Ag1 K3 Se8 Sn3 (P4/nbm), neutral Se vacancy (V_Se) by r²SCAN -> total magnetic moment change ΔM upon vacancy formation 0.00 μ_B